Sr2ZrO4 (Pbam) / GGA-PBE / unit-cell parameter a 6.089 Å / cell parameter along the b axis 10.35 Å / cell length c 3.404 Å / calculated density 5.114 g/cm^3 / average nearest-neighbor distance ⟨dNN⟩ 2.236 Å / minimum first-shell coordination distance d_min of Sr 2.504 Å